Calculated properties

clean monoclinic HfO$_{2}$(001) slab, surface Hf atom (bonded to 4 O, and to 2 O of the adsorbate; 0.8 Å below the adsorbate-free surface's top heavy atom) beside intact adsorbed Mo(CO)6, at a coverage of 0.95/nm²
functional: r2SCAN on r2SCAN+rVV10 geometries
remark: the surface is metastable, as it has a lower form; a bond of the surface opens
ground-state Bader charge of Hf: 2.61 e

α-cristobalite SiO$_{2}$(101) with a single-silanol density of 4.9 nm⁻², band of the O-H stretch of weakly hydrogen-bonded OH2 bonded to Y (one mode per cell) at the reacting site after the step Y-O-H* + HfCl4 → Y-O-HfCl3* + HCl (earlier: YCp3 binds at O-H and loses Cp as CpH, then H2O replaces the grafted group's Cp with OH, releasing CpH (twice)), 1.6 nm² surface cell
functional: PBEsol
remark: such values missed their lab check in r2SCAN+rVV10; another conformer than in r2SCAN+rVV10; one OH had gained or lost an atom beforehand, which the equation doesn't show; the product may have lower forms
harmonic vibrational wavenumber ν̃: 3627 1/cm